Computed values

According to r²SCAN, LaPd2ZnGa [I-4m2] (remark: elastically unstable) has an elastic constant (C11) of 125 GPa, an elastic constant (C12) of 76.4 GPa, an elastic constant (C13) of 96.4 GPa, an elastic constant (C33) of 126 GPa, an elastic constant (C44) of 22.9 GPa and an elastic constant (C66) of -4.2 GPa.
According to r2SCAN+U, NiCo2O4 [Imma] has an elastic constant (C44) of 85.6 GPa, an elastic constant (C55) of 108 GPa and an elastic constant (C66) of 55.0 GPa.
At the r²SCAN level, full-Heusler Fe2NbAl [Fm-3m] shows an elastic constant (C11) of 424 GPa, an elastic constant (C12) of 129 GPa and an elastic constant (C44) of 149 GPa.
According to r²SCAN, PtGaGe [F$\bar{4}$3m, No. 216] has an elastic constant (C11) of 159 GPa, an elastic constant (C12) of 120 GPa and an elastic constant (C44) of 27.2 GPa.